Computed values

With HSE06 on r²SCAN geometries, we obtain for an O atom (of a hydroxyl; neighbours Ga at 1.95 Å (which has 3 O), Zn at 2.05 Å (4 O); H at 0.970 Å; 0.97 Å from the defect) at interstitial H (charge -1; as a hydroxyl; nearest metals Ga at 2.5 Å, Zn at 2.6 Å, Zn at 2.7 Å, Ga at 2.7 Å and Ga at 3.6 Å) in amorphous Ga-Zn mixed oxide with a molar Ga-to-Zn ratio of 1:1 (remark: such values missed their lab check; a learned potential made the glass; metals trap two of the electrons; includes a lasting rearrangement of the glass) a C_Q(¹⁷O) of -7.12 MHz and an EFG asymmetry parameter η of 0.73.
With LAK on r²SCAN geometries, we obtain for an O atom (bonded to 1 In and 2 Ga; 3.82 Å from the defect) at an O vacancy holding one H (charge +1; as H on metal; the missing O was bonded to 1 In, 1 Ga and 1 Zn; nearest metals Ga at 1.7 Å, In at 2.0 Å, Zn at 3.2 Å, Ga at 3.2 Å and In at 3.7 Å) in amorphous In-Ga-Zn oxide (In:Ga:Zn = 3:2:1) (remark: such values missed their lab check; a learned potential made the glass; includes a lasting rearrangement of the glass) a C_Q(¹⁷O) of 5.22 MHz.